Formula  Symmetry  Case  Method  Remark  Result
β-trisilicon tetranitride  -  C-C pair (C_Si–C_Si), charge state +1, Cs symmetry  RPBE at r2SCAN's lattice  -  ⟨d(C–N)⟩ (3 neighbors, defect C with the smaller minimum C–N distance) 1.397 Å; C–N bond distance (4th shortest at the defect centre) 1.457 Å
reaction Rh(acac)3* + H* → Rh(acac)2* + Hacac* on Rh(111) precovered with 7.6 H per nm²  -  1.57 nm² cell, Hacac: acetylacetone (enol), acac: acetylacetonate  RPBE//rev-vdW-DF2  the barrier may be too high, as the path starts above the reactants' lowest state; DFT didn't follow the whole path; the clean surface's cell may differ in width; the clean surface's value is doubtful  coverage-induced shift of the transition-state energy from its clean-surface value, both relative to the gas phase 0.50 eV
a-InGaZnO (In:Ga:Zn = 1:3:6)  -  O atom (bonded to 1 Ga and 3 Zn at 1.87 to 2.25 Å), quenched structure 2, no defects  LAK on r2SCAN geometries  such values missed their lab check; a learned potential made the glass  ¹⁷O C_Q 3.25 MHz
Nd-doped m-HfO2 (P21/c), 6.25 cat% Nd, with 1.56% compensating O vacancies  -  film constrained in plane to the (001) net of the polar phase, biaxially strained by +2%, own lowest-energy orientation, alloy modeled by one Hf30Nd2O63 SQS  r2SCAN+rVV10  not checked against measurements  min(apc, bpc, cpc) 5.141 Å; intermediate-length cell edge in the pseudocubic setting 5.142 Å; largest of the three pseudocubic cell lengths 5.363 Å
CHCHO* + O* → CHCO* + OH* step on the (110) surface of W  -  -  harmonic transition-state theory on RPBE//rev-vdW-DF2  -  log10 of the forward rate constant in s⁻¹ at 200 °C, per site at unit coverages -8.4; log10 of the forward rate constant in s⁻¹ at 300 °C, per site at unit coverages -4.7; log10 of the forward rate constant in s⁻¹ at 400 °C, per site at unit coverages -2.0; log10 of the reverse rate constant in s⁻¹ at 300 °C, per site at unit coverages 0.2
gas-phase reaction ZrCl2(OiPr)2 → ZrCl2(OiPr) + OiPr  -  -  CCSD(T)//PBE0-D3(BJ)  not checked against measurements  reaction enthalpy for bond cleavage at 298 K 498.2 kJ mol⁻¹
alpha-quartz SiO2  P3221  S on O's site, with the pure elements as reservoirs  r2SCAN with HSE06 band edges  not checked against measurements  energy of defect formation with the Fermi level at the gap centre 4.21 eV; most stable charge state with the Fermi level at midgap 0.00 e
diffusion of the Si vacancy along the (101) twin boundary in C54 TiSi2  -  with a the shortest axis and c the longest  r²SCAN  not checked against measurements  Em along [010] 1.54 eV; Em along [-101] 0.78 eV; excess migration barrier over bulk for the easiest direction 0.39 eV; migration barrier in the easiest direction minus the bulk's, plus the segregation energy -1.03 eV
aqueous hydrolysis of the Si-N bond of Si(NH2)3-NH2 (Si3N4 cluster model) assisted by ethylenediamine (EDA)  -  3 extra explicit H2O, [etchant] = 1 M, associative pathway  r2SCAN-D4/SMD//B3LYP-D4  this method missed its lab check; the change with temperature is unreliable; ωB97M-V's Si-N barriers are far below those from measured etch rates  lg(k/s⁻¹) per bond from Eyring theory at 80 °C and c(etchant) = 1 mol/L 4.4
bixbyite In2O3  Ia-3  interstitial Ru  DD-RSH-CAM  -  nearest-neighbor Ru-O distance (charge state +5) 1.90 Å; nearest-neighbor Ru-O distance (charge state +4) 1.91 Å; nearest-neighbor Ru-O distance (charge state +3) 2.02 Å; nearest-neighbor Ru-O distance (charge state +2) 2.14 Å
the aqueous half-reaction [MoF4(H2O)2] + e⁻ ⇌ [MoF4(H2O)2]⁻  -  -  PBE0-D3(BJ)/SMD//B3LYP-D4 with no outer waters and a literature proton hydration energy  the same calculation in ωB97M-V/SMD missed its lab check; the method's mean absolute error on like measurements is 0.38 V; a structure keeps a stray imaginary mode  standard potential E° vs. SHE -0.41 V
monoclinic P21/c Hf0.5Zr0.5O2 with 12.5% of the cation sites substituted by Nb and 3.12% left vacant for charge compensation  -  cell and ions relaxed to zero stress, single Zr14Hf13Nb4O64 SQS cell  r2SCAN+rVV10  -  average transverse effective charge Z*T of Nb 5.99 e; average transverse effective charge Z*T of Hf 5.25 e; average transverse effective charge Z*T of Zr 5.31 e; average transverse effective charge Z*T of O -2.60 e
indium(III) phosphide (InP)  -  As substituting for P (As_P), neutral defects at 1e20 cm⁻³  r2SCAN + T-matrix and Boltzmann transport  this method missed its lab check  average phonon-defect scattering rate at 0.5 THz 0.0086 ns⁻¹; average phonon-defect scattering rate at 1 THz 0.24 ns⁻¹; average phonon-defect scattering rate at 1.5 THz 5.6 ns⁻¹; average phonon-defect scattering rate at 2 THz 18 ns⁻¹; average phonon-defect scattering rate at 3 THz 8.7 ns⁻¹
GeO2 with an amorphous structure  -  reaction Ge-O + H2O → Ge-OH + H-O of one molecule with one Ge-O bond, breaking one 1.77 Å bond picked so that both TS and product lie low in energy, where the target Ge has 4 bonds to O and the outgoing O has 2 to Ge meeting at 114°  rev-vdW-DF2 on r2SCAN+rVV10 geometries  the same calculation in r2SCAN+rVV10 missed its lab check on reaction energies; a learned potential made the glass  reaction energy relative to the gas-phase molecule and the pristine glass (negative = exothermic) -0.78 eV
monoclinic HfO2  P21/c  interstitial N next to interstitial N, charge -2, at a 3-fold site of O, C1 symmetry, local vibrational mode: the only one, mainly a stretch of N-N  r²SCAN  its lab check passed, but had no case like this  harmonic vibrational frequency 1585 cm^-1; harmonic LVM frequency (defect nitrogen pair as ¹⁵N¹⁵N instead of ¹⁴N¹⁴N) 1531 cm^-1
gas-phase ion-pair formation e⁻ + guan → (CH3)2CHNC(N(CH3)2)NC(CH3)2⁺ + H⁻ + e⁻  -  parent molecule: the neutral radical of the N,N'-diisopropyl-2-dimethylamidoguanidinato ligand  ωB97M-V//ωB97X-D3(BJ)  not checked against measurements  0 K thermochemical limit for the reaction 7.55 eV
BuSH adsorbed on bare Ir(111)  -  coverage 0.98 × 10¹⁴ cm⁻², molecular state  vdW-DF2  the same calculation in r2SCAN+rVV10 missed its lab check  Ead (negative values indicate attraction to the surface) -1.17 eV
the reaction CHCHCHCHCCH* + O* → CHCCHCHCCH* + OH* on Mo(111)  -  -  r2SCAN+rVV10//rev-vdW-DF2  not checked against measurements  energy change of the surface reaction, each species adsorbed on its own -0.49 eV
dissociative electron attachment to gas-phase SiH2FBr yielding Br⁻ and SiH2F  -  -  r2SCAN-D4//ωB97X-D3(BJ)  not checked against measurements  0 K thermochemical limit for the reaction 0.74 eV
Mn_Mo with an adjacent Se vacancy in freestanding single-layer 2H-MoSe2  -  -  rev-vdW-DF2  its spin or shape changed in this method; such values missed their lab check  transition level ε(−/2−) measured from the VBM 2.17 eV; transition level ε(−/2−) measured down from the CBM -0.67 eV; Fermi-level position of the -1/-2 charge-state transition, with the vacuum level as zero -3.37 eV
rutile TiO2 with 2 Ti replaced by Ga and 1 by Mo in a supercell of 8 formula units  -  lowest-energy configuration found, zero stress, space group Imm2, ideal rutile axes a ≤ b  r2SCAN+rVV10  this method missed its lab check; the cell is polar, so this may be a frozen ferroelectric's response; undoped rutile TiO2 comes out much too soft  frequency of the soft mode polarized along a 81 cm^-1; soft-mode frequency (E ∥ b) 81 cm^-1; soft-mode frequency ωs in the c direction 131 cm^-1; proportion of the ionic dielectric response along a arising from the soft phonon 0.44; proportion of the ionic dielectric response along b arising from the soft phonon 0.44; relative contribution of the soft mode to the lattice dielectric constant along c 0.36
Si dangling bond back-bonded to three N atoms near the interface of Si3N4 on the polar faces of Al0.25Ga0.75N  -  1.0 Å into the amorphous Si3N4 from interface 2, the N face, (000-1), of Al0.25Ga0.75N against Si3N4, total charge 0, reaction: among the atoms of Si• + HCl, a step that breaks N-Si and Si-H and forms N-H and Si-Cl  r²SCAN  one path at one site in one model; a more direct path may be much lower; not checked against measurements  ETS − E(DB⁰) − E(HCl, gas) 1.15 eV
gas-phase dissociation TeH(OSiMe3) → TeH + OSiMe3  -  -  PBE0-D3(BJ)//ωB97X-D3(BJ)  not checked against measurements  bond dissociation energy D_0 2.53 eV
non-crystalline In-Zn oxide of metal composition In:Zn = 1:2  -  Zn atom (neighbours O at 1.95, 1.96, 1.98 and 2.04 Å; nearest metal Zn at 2.74 Å; 3.92 Å from the defect) at an O vacancy holding one H (charge 0; as H on metal; the missing O was bonded to 4 Zn; nearest metals Zn at 1.7 Å, Zn at 1.8 Å, Zn at 2.3 Å, Zn at 3.2 Å and Zn at 3.4 Å)  r²SCAN  not checked against measurements; a learned potential made the glass; the isotropic part lacks core polarization; this form is never the stable one in HSE06  ⁶⁷Zn isotropic hyperfine parameter A_iso -4.4 MHz; smallest-magnitude principal value of the ⁶⁷Zn hyperfine tensor -0.4 MHz; principal ⁶⁷Zn hyperfine coupling constant of intermediate magnitude -6.2 MHz; ⁶⁷Zn hyperfine principal value (largest in magnitude) -6.7 MHz
(Lu, Ta)-codoped t-HfO2 (P42/nmc) with dopants on 6.25% and 6.25% of cation sites, respectively  -  cell and ions relaxed to zero stress, single Hf28Lu2Ta2O64 SQS cell  DFT-LDA  not checked against measurements; the tetragonal cell is distorted, and is tetragonal only on average  min(apc, bpc, cpc) 5.007 Å; intermediate-length cell edge in the pseudocubic setting 5.021 Å; largest of the three pseudocubic cell lengths 5.098 Å
formation of the MoS2⁺/O⁻ ion pair in electron collisions with free MoOS2 molecules  -  -  r2SCAN-D4//ωB97X-D3(BJ)  not checked against measurements; the double hybrid and the other functionals disagree  0 K thermochemical limit for the reaction 12.66 eV
gallium(III) arsenide (GaAs)  -  Ga-vacancy-assisted migration of Ga-site B, path: the lowest for long-range travel, charge -3  r²SCAN  this method missed its lab check  activation volume for migration (positive when the barrier increases with pressure) 12.7 Å³; biaxial strain sensitivity of the activation energy for migration, (001) plane, tension positive, signed minimum over orientations -82 meV/%; highest slope of migration energy vs. tensile biaxial strain in the (001) plane among hop orientations -43 meV/%; minimum strain derivative of the migration barrier over orientations, uniaxial stress along [110] (tensile strain positive) -81 meV/%; maximum strain derivative of the migration barrier over orientations, uniaxial stress along [110] (tensile strain positive) 0 meV/%
gaseous W(NH2)  -  name: amidotungsten  B2GP-PLYP-D3(BJ)//ωB97X-D3(BJ)  not checked against measurements  vertical detachment energy of the anion 0.90 eV
H loss from Ta(NH)F4* to give TaNF4* and H* on the N-terminated (10-11) facet of epsilon-TaN  -  -  optB88-vdW//rev-vdW-DF2  the same calculation in rev-vdW-DF2 missed its lab check  activation energy (Ea) relative to the adsorbed reactant state 0.99 eV
clean Si(001)-2×1  -  reaction AsH3(g) → AsH2* + H* (dissociative adsorption) at facing atoms of two dimer rows (bare Si and bare Si), 2.36 nm² cell  r2SCAN+rVV10  not checked against measurements; a state with two lone dangling bonds may have a lower, spin-polarized form  reaction energy from separated reactants to product -2.32 eV
aqueous cleavage of the Si-H bond of Si(SiH3)(CH3)(OH)-H (a cluster model of silicon with carbon) by HF  -  3 extra explicit H2O, [etchant] = 1 M, associative pathway  ωB97M-V/SMD//B3LYP-D4  this method missed its lab check  ΔG‡ at 25 °C (maximum rise in G from the reactants or any prior minimum) 71.0 kJ mol⁻¹; lg(k/s⁻¹) per bond from Eyring theory at 25 °C and c(etchant) = 1 mol/L 0.4; Eyring log(k2/M⁻¹ s⁻¹) per bond at 25 °C and infinite dilution 0.4
gas-phase dissociation MoCpMe(CO)⁻ → MoCp(CO) + CH3⁻  -  -  ωB97M-V//ωB97X-D3(BJ)  not checked against measurements; a ground state's spin is unsure  E_diss at 0 K 3.60 eV